TiNbSi4 (C2/m)
functional: rVV10
remark: doubtful: it includes the strain energy of another functional's geometry
formation energy: -0.35 eV per atom

rhombohedral Ca$_{3}$SiN$_{3}$ (R$\bar{3}$, no. 148)
functional: LDA
remark: doubtful: it includes the strain energy of another functional's geometry
formation energy: -1.37 eV per atom

orthorhombic Ca$_{2}$Ni$_{4}$AlGa$_{3}$ (C222, no. 21)
functional: LDA
remark: doubtful: it includes the strain energy of another functional's geometry
formation energy: -0.41 eV per atom

hexagonal Ca$_{2}$Zn$_{3}$Al (P6$_{3}$/mmc, no. 194)
functional: LDA
remark: doubtful: it includes the strain energy of another functional's geometry
formation energy: -0.31 eV per atom

BeZnGe2As4 (I-4)
functional: r2SCAN
formation energy: -0.23 eV per atom

rhombohedral VSn$_{2}$S$_{6}$ (R$\bar{3}$, no. 148), 2D slab, 1-layer slab
functional: BEEF-vdW
formation energy: -0.46 eV per atom

orthorhombic CdHgSnSiP$_{4}$ (Ama2, no. 40)
functional: PET-MAD-S 1.6 (machine-learned potential)
formation energy: -0.11 eV per atom

BiNbO4 (P-1)
functional: LDA
remark: doubtful: it includes the strain energy of another functional's geometry
formation energy: -2.48 eV per atom

orthorhombic La$_{3}$Rh$_{2}$In$_{2}$Ga (Amm2, no. 38)
functional: r2SCAN
formation energy: -0.71 eV per atom

In2Ga3As4Sb (I-4m2)
functional: r2SCAN
formation energy: -0.34 eV per atom

tetragonal Ca$_{2}$Au$_{3}$InGa$_{4}$ (P$\bar{4}$m2, no. 115)
functional: PET-OMat-S (machine-learned potential)
formation energy: -0.51 eV per atom

GeSi3C3Sn (Amm2)
functional: r2SCAN+SOC
formation energy: 0.22 eV per atom

orthorhombic ScAgTe$_{2}$O$_{8}$ (Cmmm, no. 65)
functional: LDA
remark: doubtful: it includes the strain energy of another functional's geometry
formation energy: -1.65 eV per atom

Pd7Sn8 (P2/m)
functional: r2SCAN
formation energy: -0.44 eV per atom

orthorhombic Co$_{6}$Mg$_{3}$AlSi$_{2}$ (Immm, no. 71)
functional: r2SCAN+rVV10
formation energy: -0.19 eV per atom

rhombohedral K$_{4}$ZnP$_{2}$ (R$\bar{3}$m, no. 166)
functional: PBEsol
formation energy: -0.38 eV per atom

rhombohedral MgZr$_{2}$N (R3m, no. 160)
functional: r2SCAN
formation energy: -0.97 eV per atom

spinel cadmium indium oxide
functional: TPSS
remark: doubtful: it includes the strain energy of another functional's geometry
formation energy: -1.49 eV per atom

orthorhombic Ti$_{6}$TaIn$_{5}$ (Cmmm, no. 65)
functional: HSE06
formation energy: -0.16 eV per atom

Cs4KNaAs2 (P-6m2)
functional: HSE06
formation energy: -0.34 eV per atom

Y2SnC (R-3m)
functional: PBEsol
formation energy: -0.61 eV per atom

monoclinic dialuminum trisulfide (Al$_{2}$S$_{3}$) (C2/m, no. 12)
functional: rev-vdW-DF2
remark: doubtful: it includes the strain energy of another functional's geometry
formation energy: -1.21 eV per atom
experiment: Al2S3 (P61): formation enthalpy = -724 kJ/mol (single crystal, 298 K)

orthorhombic TaNbW$_{6}$S$_{12}$Se$_{4}$ (Imm2, no. 44)
functional: SevenNet-0 (machine-learned potential)
remark: doubtful: it includes the strain energy of another functional's geometry
formation energy: -0.81 eV per atom

tetragonal YCoRuGe$_{2}$ (I$\bar{4}$m2, no. 119)
functional: MACE-MPA-0 (machine-learned potential)
formation energy: -0.63 eV per atom

orthorhombic Zr$_{3}$Ti$_{5}$Au$_{2}$Ag$_{2}$ (Imm2, no. 44)
functional: r2SCAN
formation energy: -0.22 eV per atom

tetragonal Ir$_{3}$Co$_{4}$Pt (P4mm, no. 99)
functional: PBEsol
formation energy: 0.08 eV per atom

hexagonal AuAl (P6$_{3}$/mcm, no. 193)
functional: r2SCAN+SOC
formation energy: -0.36 eV per atom
experiment: AuAl (phase not stated): formation enthalpy = -77.4 kJ/mol (assumed ordered)

SrIrPdGa2 (P4/nmm)
functional: r2SCAN
formation energy: -0.72 eV per atom

W5Al6 (Cmmm)
functional: PET-OMAD-S (machine-learned potential)
formation energy: 0.06 eV per atom

rhombohedral Cr$_{3}$W$_{3}$Pt$_{2}$ (R32, no. 155)
functional: OFR2
remark: doubtful: it includes the strain energy of another functional's geometry
formation energy: 0.00 eV per atom

orthorhombic Hf$_{5}$TaRu$_{6}$ (Immm, no. 71)
functional: PET-MAD-S 1.6 (machine-learned potential)
formation energy: -0.80 eV per atom

rhombohedral ScBiSe$_{3}$ (R3m, no. 160)
functional: vdW-DF-cx
remark: doubtful: it includes the strain energy of another functional's geometry
formation energy: -1.03 eV per atom